DFT results

Calculations on an O atom (bonded to 1 In, 1 Ga and 1 Zn; 2.63 Å from the defect) at an O vacancy holding one H (charge +1; as H on metal; the missing O was bonded to 2 In, 1 Ga and 1 Zn; nearest metals Ga at 1.8 Å, In at 2.2 Å, In at 2.6 Å, Zn at 3.6 Å and Zn at 3.7 Å) in low-density a-InGaZnO$_4$ model with ρ = 5.53 g·cm⁻³ with r²SCAN (remark: not checked against measurements; a learned potential made the glass; includes a lasting rearrangement of the glass; without the cell's charged background, about 0.2 eV higher per unit of positive charge; with the core hole its sign may differ) yield a ΔE$_B$(O 1s, initial state) with respect to the pristine-film O average of -0.10 eV and a defect-induced initial-state shift in the O 1s binding energy of the same atom of 0.10 eV.
With r²SCAN, we obtain for an O atom (bonded to 3 In; 2.85 Å from the defect) at an O vacancy holding one H (charge +1; as H on metal; the missing O was bonded to 3 In; nearest metals In at 2.0 Å, In at 2.2 Å, In at 2.5 Å, In at 3.2 Å and In at 3.7 Å) in amorphous In2O3 (remark: not checked against measurements; a learned potential made the glass; without the cell's charged background, about 0.2 eV higher per unit of positive charge; with the core hole its sign may differ) a ΔE$_B$(O 1s, initial state) with respect to the pristine-film O average of -0.15 eV and a defect-induced initial-state shift in the O 1s binding energy of the same atom of 0.10 eV.
Calculations on a Si atom (in a molecule with no bond to the surface; bonded to 3 O and C) of intact adsorbed Si(nPr)(OMe)3 on amorphous SiO$_2$ bearing 4.1 OH groups per square nanometer (coverage 0.69 per nm²) with r²SCAN ΔSCF on r²SCAN+rVV10 geometries (remark: not checked against measurements; one small patch, and a learned potential made the glass; the surface is metastable, as it has a lower form) yield a core-level Si 2p3/2 binding-energy shift (relative to Si bonded to 3 O and C in gaseous Si(nPr)(OMe)3) of 0.33 eV, an initial-state part of the Si 2p3/2 shift (relative to Si bonded to 3 O and C in gaseous Si(nPr)(OMe)3) of 0.97 eV and a final-state (screening) part of the Si 2p3/2 shift (relative to Si bonded to 3 O and C in gaseous Si(nPr)(OMe)3) of -0.64 eV.
With r²SCAN, we obtain for the Nb adatom on the Si-terminated C40 NbSi$_2$(10$\bar{1}$1) surface (top atoms shifted to the lowest form found in the cut's own cell) (remark: this method missed its lab check on pure metals' adatoms; its lowest form is Nb on Si's site plus Si adatom; a lower path may exist; uses lower magnetic states in which it wasn't relaxed; this form of the face wouldn't be stable in equilibrium) a diffusion barrier across [010] measured from the lowest-energy metastable state on the pathway of 1.72 eV.
Calculations on gaseous CClI2⁺ (singlet, cation of: chlorodiiodomethyl radical) with ωB97X-D3(BJ) yield a Hirshfeld charge q(C) of 0.01 e, a Hirshfeld charge q(Cl) of 0.23 e and a Hirshfeld charge per I atom of 0.38 e.
With rev-vdW-DF2, we obtain for the reaction Rh(acac)(CO)* → Rh(CO)* + acac* on Al/Rh-terminated RhAl(110) (acac: acetylacetonate) a length of the breaking Rh-C bond in the transition state of 3.37 Å, a TS imaginary mode frequency with a frozen slab (absolute value) of 44 cm^-1, a net adsorbate charge at the transition state from Bader analysis of -1.77 e and a ZPE correction to the forward barrier of 0.01 eV.
With scalar-relativistic ωB97M-V, we obtain for an isolated Ni⁰–Sn⁰ atom pair (lowest electronic state found, head-on collision, by centre-of-mass energy) (remark: not checked against measurements) a distance of closest approach at 1000 eV of 0.620 Å and a distance of closest approach at 3000 eV of 0.4477 Å.
Calculations on an O atom (neighbours Ga at 1.85 Å (which has 4 O), Ga at 1.88 Å (3 O), Zn at 2.01 Å (5 O); 2.78 Å from the defect) at an O vacancy (charge 0; the missing O was bonded to 1 In, 1 Ga and 1 Zn; nearest metals Ga at 1.4 Å, In at 1.8 Å, Zn at 2.5 Å, In at 3.5 Å and In at 3.5 Å) in amorphous oxide with a metal composition of In:Ga:Zn = 1:1:4 (1 eV broadening, energy scale calibrated to ZnO's measured peak) with r²SCAN with a full core hole (remark: such values missed their lab check; a learned potential made the glass) yield an oxygen K-edge XAS onset (0.25 Mb cross-section threshold) of 531.94 eV, a centre of gravity of the oxygen K-edge X-ray absorption spectrum over 528–548 eV of 538.71 eV, a X-ray absorption peak energy E$_p$ (O K edge, 1st of 3 peaks) of 535.4 eV, a position of the 2nd of 3 oxygen K-edge absorption peaks of 537.1 eV and a photon energy at the 3rd of 3 O K-edge absorption maxima of 545.6 eV.
Calculations on a native vanadium interstitial in VSi$_2$ in P6$_2$22, no. 180 (in an open site, not as a dumbbell, lowest such form found) with r²SCAN + dilute-defect thermodynamics (remark: not checked against measurements) yield an Arrhenius formation energy at 300 °C at exact stoichiometry of 5.71 eV, an Arrhenius formation energy at 300 °C in Si-rich material (0.2 at.% excess Si) of 7.79 eV and an Arrhenius formation energy at 300 °C in V-rich material (0.2 at.% excess V) of 4.32 eV.
Calculations on atomic O adsorbed on bare diamond(100), with symmetric dimers (2×1) (coverage 0.99 per nm²) with HSE06-D3//r²SCAN+rVV10 (remark: the same calculation in r2SCAN+rVV10 missed its lab check) yield an electronic adsorption energy ΔE$_{ads}$, exothermic negative of -4.99 eV and an adsorption energy E$_{ads}$, with ½ E(O$_2$) as the adsorbate reference of -2.27 eV.
With ωB97M(2)//PBE0-D3(BJ), we obtain for the gas-phase reaction Pt(CH3)2(CO)2 → Pt(CH3)2(CO) + CO (remark: not checked against measurements) a reaction enthalpy at 298 K of 145.2 kJ/mol.
With HSE06 on r²SCAN+rVV10 geometries, we obtain for antipolar orthorhombic ZrO$_2$ (space group Pbca) in which aluminum and silicon substitute for 12.5% and 6.25% of the cations, respectively, and 3.12% of the oxygen sites are left empty to compensate (stress-free, one quasi-random Zr26Al4Si2O62 cell) (remark: not checked against measurements; the polar phase is strongly distorted) a HOMO offset relative to the polar orthorhombic Pca2_1 phase, with levels aligned at the anions of 0.24 eV and an E$_{CBM}$ − E$_{CBM}$(polar Pca21 phase), aligned at the anions of 0.27 eV.